Crystal & Space group & Functional & Result \\
\hline
Na2Mn2(C2O4)3·2H2O & P21/c & r²SCAN+U+rVV10 & magnitude of e²qQ/h at the Mn site 25.9 MHz; highest NQR transition frequency for Mn 7.54 MHz \\
SnGa$_{6}$La$_{2}$ & P-3m1, #164 & DFT (r2SCAN) & magnitude of e²qQ/h at the Ga site 21.4 MHz; highest NQR transition frequency for Ga 11.5 MHz; electric field gradient (EFG) V$_{zz}$ at tin nuclei -0.73 ×10²¹ V/m²; Sn quadrupolar asymmetry parameter η$_{Q}$ 0.00 \\
ThInNaBr$_{6}$ & P-31c, #163 & r²SCAN+rVV10 & magnitude of e²qQ/h at the In site 10.3 MHz; highest NQR transition frequency for In 1.71 MHz; electric field gradient (EFG) V$_{zz}$ at thorium nuclei -0.45 ×10²¹ V/m²; Th quadrupolar asymmetry parameter η$_{Q}$ 0.00; magnitude of e²qQ/h at the Th site 33.9 MHz; highest NQR transition frequency for Th 10.2 MHz \\
Ca2Cu2Ga3 & C2/m & DFT (r2SCAN) & magnitude of e²qQ/h at the Cu site 11.4 MHz; highest NQR transition frequency for Cu 5.76 MHz \\
SnBaNa$_{2}$S$_{4}$ & I-42m, #121 & r²SCAN+rVV10 & magnitude of e²qQ/h at the S site 22.3 MHz; highest NQR transition frequency for S 11.2 MHz \\
Rb2Ba(SeO3)2 & R-3m & r²SCAN+rVV10 & magnitude of e²qQ/h at the O site 8.05 MHz; highest NQR transition frequency for O 2.41 MHz \\
Re$_{2}$ThK$_{2}$N$_{6}$ & C2/m, #12 & DFT (r2SCAN) & magnitude of e²qQ/h at the Th site 1648 MHz; highest NQR transition frequency for Th 454 MHz; electric field gradient (EFG) V$_{zz}$ at rhenium nuclei 38.3 ×10²¹ V/m²; Re quadrupolar asymmetry parameter η$_{Q}$ 0.09; magnitude of e²qQ/h at the Re site 1796 MHz; highest NQR transition frequency for Re 538 MHz \\
Zn$_{2}$TcZr$_{3}$ & P4/mmm, #123 & DFT (r2SCAN) & magnitude of e²qQ/h at the Zn site 1.82 MHz; highest NQR transition frequency for Zn 0.545 MHz \\
ErNiGa$_{2}$ & Cmcm, #63 & DFT (r2SCAN) & magnitude of e²qQ/h at the Ga site 25.7 MHz; highest NQR transition frequency for Ga 12.9 MHz \\
Ga$_{2}$MoTi$_{8}$ & Immm, #71 & DFT (r2SCAN) & magnitude of e²qQ/h at the Ga site 8.71 MHz; highest NQR transition frequency for Ga 4.74 MHz \\
ZnCrV$_{2}$ & P4/mmm, #123 & DFT (r2SCAN) & magnitude of e²qQ/h at the Cr site 10.3 MHz; highest NQR transition frequency for Cr 5.16 MHz; electric field gradient (EFG) V$_{zz}$ at zinc nuclei -1.25 ×10²¹ V/m²; Zn quadrupolar asymmetry parameter η$_{Q}$ 0.00; magnitude of e²qQ/h at the Zn site 3.70 MHz; highest NQR transition frequency for Zn 1.11 MHz \\
ZnPdSc & I4mm, #107 & DFT (r2SCAN) & magnitude of e²qQ/h at the Pd site 70.6 MHz; highest NQR transition frequency for Pd 21.2 MHz; electric field gradient (EFG) V$_{zz}$ at zinc nuclei -2.22 ×10²¹ V/m²; Zn quadrupolar asymmetry parameter η$_{Q}$ 0.00; magnitude of e²qQ/h at the Zn site 6.54 MHz; highest NQR transition frequency for Zn 1.96 MHz \\
Sn$_{2}$In$_{3}$PdBa$_{3}$ & P-62m, #189 & DFT (r2SCAN) & magnitude of e²qQ/h at the Pd site 96.4 MHz; highest NQR transition frequency for Pd 28.9 MHz; electric field gradient (EFG) V$_{zz}$ at indium nuclei -4.70 ×10²¹ V/m²; In quadrupolar asymmetry parameter η$_{Q}$ 0.42; magnitude of e²qQ/h at the In site 87.7 MHz; highest NQR transition frequency for In 14.4 MHz \\
CeNbO4I & C2/m & DFT (r2SCAN) & magnitude of e²qQ/h at the I site 923 MHz; highest NQR transition frequency for I 268 MHz \\
K2IBr & R-3m & r²SCAN+rVV10 & magnitude of e²qQ/h at the I site 54.8 MHz; highest NQR transition frequency for I 16.4 MHz; electric field gradient (EFG) V$_{zz}$ at bromine nuclei -1.76 ×10²¹ V/m²; Br quadrupolar asymmetry parameter η$_{Q}$ 0.00; magnitude of e²qQ/h at the Br site 13.2 MHz; highest NQR transition frequency for Br 6.59 MHz \\
HgCuSBr & Pmma, #51 & r²SCAN+rVV10 & magnitude of e²qQ/h at the S site 14.6 MHz; highest NQR transition frequency for S 7.52 MHz \\
Ga$_{3}$ZrSc & Cmcm, #63 & DFT (r2SCAN) & magnitude of e²qQ/h at the Zr site 22.1 MHz; highest NQR transition frequency for Zr 6.46 MHz \\
In$_{2}$SrI$_{4}$ & C2/m, #12 & r²SCAN+rVV10 & magnitude of e²qQ/h at the In site 23.1 MHz; highest NQR transition frequency for In 3.54 MHz \\
Sr2TmSbO6 & P21/c & DFT (r2SCAN) & magnitude of e²qQ/h at the Sb site 9.38 MHz; highest NQR transition frequency for Sb 2.57 MHz \\
BiMnNa & P4/nmm, #129 & r²SCAN+rVV10 & magnitude of e²qQ/h at the Mn site 5.43 MHz; highest NQR transition frequency for Mn 1.63 MHz; electric field gradient (EFG) V$_{zz}$ at bismuth nuclei -2.36 ×10²¹ V/m²; Bi quadrupolar asymmetry parameter η$_{Q}$ 0.00; magnitude of e²qQ/h at the Bi site 24.1 MHz; highest NQR transition frequency for Bi 4.02 MHz \\
Sr2Ca2Pt3 & R-3m & DFT (r2SCAN) & magnitude of e²qQ/h at the Ca site 1.77 MHz; highest NQR transition frequency for Ca 0.380 MHz \\
CrLiFr$_{2}$Cl$_{6}$ & P-3m1, #164 & r²SCAN+U+rVV10 & magnitude of e²qQ/h at the Cl site 22.3 MHz; highest NQR transition frequency for Cl 11.2 MHz \\
InMgAg$_{2}$F$_{7}$ weberite & - & DFT (r2SCAN) & magnitude of e²qQ/h at the In site 100 MHz; highest NQR transition frequency for In 16.4 MHz \\
Ga$_{2}$PtTi$_{2}$ & P4/mbm, #127 & DFT (r2SCAN) & magnitude of e²qQ/h at the Ga site 12.7 MHz; highest NQR transition frequency for Ga 6.51 MHz \\
AlPt$_{5}$Ge & P4/mmm, #123 & DFT (r2SCAN) & magnitude of e²qQ/h at the Ge site 5.77 MHz; highest NQR transition frequency for Ge 0.962 MHz \\
Pd$_{3}$ZrHf & C2/m, #12 & DFT (r2SCAN) & magnitude of e²qQ/h at the Zr site 17.3 MHz; highest NQR transition frequency for Zr 5.03 MHz \\
LaMgAg & P-62m & DFT (r2SCAN) & magnitude of e²qQ/h at the Mg site 0.966 MHz; highest NQR transition frequency for Mg 0.276 MHz \\
W$_{3}$V$_{2}$Ti$_{2}$ & R-3m, #166 & DFT (r2SCAN) & magnitude of e²qQ/h at the V site 0.312 MHz; highest NQR transition frequency for V 0.067 MHz \\
BiBa$_{6}$Sb$_{2}$I$_{3}$ & C2/m, #12 & r²SCAN+rVV10 & magnitude of e²qQ/h at the Sb site 67.2 MHz; highest NQR transition frequency for Sb 20.2 MHz \\
InTi$_{2}$C MAX phase & - & DFT (r2SCAN) & magnitude of e²qQ/h at the In site 448 MHz; highest NQR transition frequency for In 74.6 MHz; electric field gradient (EFG) V$_{zz}$ at carbon nuclei 0.22 ×10²¹ V/m²; C quadrupolar asymmetry parameter η$_{Q}$ 0.00 \\
GaNi$_{4}$Sr$_{2}$Ge$_{3}$ & P-4m2, #115 & DFT (r2SCAN) & magnitude of e²qQ/h at the Ga site 15.3 MHz; highest NQR transition frequency for Ga 7.63 MHz \\
ScMgPt & Pnma & DFT (r2SCAN) & magnitude of e²qQ/h at the Mg site 5.49 MHz; highest NQR transition frequency for Mg 1.63 MHz \\